bond cleavage in MoO(NH2)Cl4* yielding MoO(NH2)Cl3* and Cl* on the Mo/N-terminated (001) facet of β-phase Mo2N by rev-vdW-DF2 -> Mo-Cl bond length in the transition state (breaking bond) 3.03 angstrom, absolute value of the transition-state imaginary frequency, frozen slab 29 cm^-1, q_ads(TS), net Bader charge -2.35 e, E_ZPE(TS) − E_ZPE(IS) -0.01 eV
OH-terminated amorphous HfO2 (6.7 OH nm⁻²), reaction [C4H10O3P]* + Ru(tmm)(CO)3 → [C4H10O3P]Ru(tmm)(CO)2* + CO (Ru(tmm)(CO)3 = tricarbonyl(trimethylenemethane)ruthenium) at a full inhibitor layer of butylphosphonic acid (bound by BuPO3H2 + OH* → PC4H10O3* + H2O; 3.3 per nm²), less one molecule per cell,, cell footprint 1.19 nm², gas pressure set to 10 Pa by transition-state theory on ωB97M-V//r2SCAN+rVV10 (remark: not checked against measurements; an unconfirmed saddle; one patch of a glass that a learned potential made; the separated products may be too high; with estimated vibrations) -> log10 of the net rate per site in s⁻¹ at 150 °C, ignoring competing reactions -11.1, log10 of the net rate per site in s⁻¹ at 250 °C, ignoring competing reactions -9.0, log10 of the net rate per site in s⁻¹ at 350 °C, ignoring competing reactions -7.6
Nb2PdS6 in C2/m, crystal structure from r²SCAN, cell edges b, c, a in order of increasing length by LAK (remark: without dispersion, so weakly bound layers or chains may lie too far apart; its Fermi surface is small, so slight doping could change this greatly; it has a gap, or nearly one, in some functional, so may be no metal) -> v_F (Fermi-surface average) 2.56 ×10⁵ m/s
IGZO in P2/m, point defect W_In, cations ordered, In site, first shell of 6 O with mean distance 2.19 Å, m_tot = 1 μB at q = +2 and 2 μB at q = +1 by DD-r2SCAN (remark: from an extrapolated curve; such barriers missed their lab check, and real ones can be far lower) -> classical barrier to hole trapping by the defect in charge state +1, from configuration-coordinate curves 1.32 eV
second transition state in the aqueous cleavage of the Si-N bond of Si(OSi(OH)3)(OH)2-NHSiH3 (a cluster model of nitride with silica on it) by HF2⁻, 3 further explicit waters, etchant at 1 mol/L, associative path; at this point: 2 H transfers by ωB97M-V/SMD//B3LYP-D4 -> Wiberg bond index (WBI) for the Si-N bond to the departing group 0.61, IAO-derived charge of the silicon center 1.87 e, IAO atomic charge on the departing N atom -1.09 e
Ca/Ti co-substituted wurtzite AlN with cation-site fractions of 8.33% Ca and 8.33% Ti, (0001) growth plane, +2% biaxial strain, disorder represented by a single quasi-random Al40Ca4Ti4N48 supercell by r2SCAN+rVV10 (remark: this method missed its lab check) -> ε∞ (E ⊥ c) 4.77, ion-clamped dielectric constant parallel to c 5.03
gas-phase HfCl3Br fragmenting into HfCl2Br and atomic chlorine by r2SCAN-D4//ωB97X-D3(BJ) (remark: not checked against measurements) -> bond dissociation energy D_0 5.24 eV
V_O point defect at the 180° DW on (010) in o-Hf0.5Zr0.5O2 (Pca2_1), tetragonal pattern preserved, polar layers aligned, layered cation ordering along c, charge state +2, defect at (0.25, 0.25, 0.25) in the nonpolar parent cell, 4-fold coordinated O site, one defect per 53 Å² of wall area by LDA on r2SCAN+rVV10 geometries (remark: not checked against measurements; the wall slides freely from some places; uncorrected for its images' field, which can attract the wall) -> E_bind (defect–wall, positive when attractive) 0.856 eV
monolayer GeSe in the SnS structure, +4% uniaxial zigzag strain, no in-plane Poisson relaxation, optimization started from the polar phase by DFT (LDA) (remark: not checked against measurements; another form is lower than the polar one) -> VBM relative to the vacuum level above -4.817 eV, conduction band edge E_c relative to the vacuum level on the upper side -3.884 eV
CuAl in C2/m, (111) surface, outer planes as cut: Cu/AlCu/Cu/Al2 at depths of 0.0/0.3/0.7/1.4 Å, axes: 12.1 × 4.1 × 6.9 Å by rev-vdW-DF2 (remark: not checked against measurements) -> surface energy γ (at mid-range chemical potentials) 1.62 J/m^2, surface energy γ (Al-poor limit) 1.58 J/m^2, surface energy γ (Al-rich limit) 1.65 J/m^2
gas-phase reaction CoCp(CO)2 + Si(CH3)(OSiH3)3 → Co(CH3)(CO)2 + Si(OSiH3)3(cyclo[CHCHCHCHCH]), second reactant: a molecular model of a methyl; surface modeled: a low-k organosilicate by PW6B95-D3(BJ)//ωB97X-D3(BJ) (remark: not checked against measurements) -> enthalpy of the singlet transition state for step 1 of 2 relative to the separated reactants at 298 K 210.6 kJ/mol
α-quartz silicon dioxide, Al_Si-Al_Si complex, charge -1, spin 1/2, about C1 symmetry, nucleus: Al with 4 O at 1.70 to 1.81 Å, part of the defect, 1.81 Å from the atom with the most spin by DD-PBE0 on HSE06 geometries (remark: the isotropic part lacks core polarization) -> isotropic hyperfine parameter a for ²⁷Al -27.2 MHz, ²⁷Al anisotropic hyperfine constant b (A∥ = a + 2b) 1.23 MHz
molybdenum phosphide in P-6m2, freestanding (11-20) thin film (t = 0.49 nm), 3-atomic-layer-thick film by PBEsol + non-self-consistent spin-orbit coupling on rescaled r2SCAN geometries -> DOS at E_F 0.328 states/(eV atom)
W adatom on a freestanding 2H-MoS2 monolayer by r2SCAN+rVV10 (remark: the same atoms are lower as another defect; such values missed their lab check) -> (2+/+) charge transition level above the VBM -0.47 eV, (2+/+) charge transition level below the CBM 2.23 eV, absolute (+2/+1) transition level (vacuum level = 0) -6.63 eV, (+/0) charge transition level above the VBM 0.54 eV, (+/0) charge transition level below the CBM 1.22 eV, absolute (+1/0) transition level (vacuum level = 0) -5.62 eV
Si-O bond breaking by HCl(aq) in SiO2 modeled as a Si(OSiH3)F2-OSiH3 cluster, associative route in 1 M pre-associated etchant with 3 extra explicit solvent waters by ωB97M-V/SMD//B3LYP-D4 (remark: this method missed its lab check) -> Gibbs free energy of the reactant complex relative to the separated reactants at 25 °C 22.9 kJ/mol, first transition-state free energy referenced to the reactants at infinite separation (silicon–oxygen bond formation, 25 °C) 59.3 kJ/mol, G_rel of the 1st intermediate (adduct, T = 25 °C, referenced to separated reactants) 51.6 kJ/mol, Gibbs free energy of TS2 (Si–Cl bond formation with H transfer) relative to the separated reactants at 25 °C 88.6 kJ/mol, Gibbs free energy change from the separated reactants to the second intermediate, an adduct, at 25 °C 75.4 kJ/mol, relative Gibbs energy of TS3 (Si-O scission, 25 °C, separated reactants = 0) 89.6 kJ/mol
bare W(110), reaction Si(nBu)(OH)3 → C4H11O3Si* + H* (by C-H scission; Si(nBu)(OH)3 = butyltrihydroxysilane), 1.13 nm² cell by RPBE//r2SCAN+rVV10 (remark: r2SCAN+rVV10 missed its lab check on barriers; crowded by its periodic images) -> E_TS relative to the separated reactants 0.83 eV
NO* on Al-terminated γ-TiAl(110), slab cell with a surface area of 1.37 nm² by r2SCAN+rVV10//rev-vdW-DF2 (remark: not checked against measurements; at best metastable in rev-vdW-DF2; the energy of spin polarization is rev-vdW-DF2's; the program warned about an electronic state; the slab's lower magnetic state isn't used) -> adsorption energy per adsorbate averaged over the adlayer, 11.7 per square nanometre, negative if bound -2.67 eV
gas-phase dissociation Hdmae⁺ → CH2NMe2 + CH2OH⁺, parent molecule: 2-dimethylaminoethanol by ωB97M-V//ωB97X-D3(BJ) (remark: not checked against measurements) -> dissociation energy (T = 0 K) 3.22 eV
reaction TaBr5* + AlCl2* → TaBr4* + AlBrCl2* on the Al-terminated Al3Ta(110) surface by optB88-vdW//rev-vdW-DF2 (remark: this method puts whole depositions too far uphill) -> energy of reaction with all species adsorbed separately -1.59 eV
a free-standing (110) film of 8 cation layers cut from rutile (P42/mnm) SnO2, bare by one-shot HSE06 on r2SCAN+rVV10 orbitals and geometries (remark: not checked against measurements; a one-shot gap may be too wide; the k-mesh can miss a band edge) -> E_vac − E_CBM(bulk) averaged over both faces 6.29 eV
CH4* → CH3* + H* on Ru(0001) by r2SCAN+rVV10//rev-vdW-DF2 (remark: the same calculation in rev-vdW-DF2 missed its lab check) -> forward barrier E_a,fwd, referenced to the adsorbed reactant 0.61 eV, apparent activation barrier, referenced to the gas-phase reactant 0.43 eV
gaseous Ru(CO)2(CNMe)⁺, cation of: dicarbonyl(methyl isocyanide)ruthenium by ωB97M-V//ωB97X-D3(BJ) -> multiplicity of the electronic ground state 2
the fcc Cu(111) / CsCl-type OsSi(110) junction, listed from the bottom up, matched at 18:8 surface cells, strained by up to 1.5%, close-packed rows parallel by LAK + Landauer transport (remark: the same calculation in r2SCAN missed its lab check on sharp joins of pure metals; an idealized interface) -> AR 4.96 fΩ m², ⟨R⟩ for electrons impinging from the bottom Cu lead 86.3 %, R̄ (incident from the upper OsSi) 65.6 %, Landauer conductance divided by cross-sectional area 0.1530 ×10¹⁵ S/m²
Bi at the Σ9 (221)[1-10] symmetric tilt grain boundary in fcc Cu, one solute atom per 0.77 nm² by DFT-r2SCAN (remark: not checked against measurements) -> segregation energy to the free surface, referenced to a substitutional solute in bulk Cu, without solute migration to another surface site after cleavage (negative favours segregation) -2.73 eV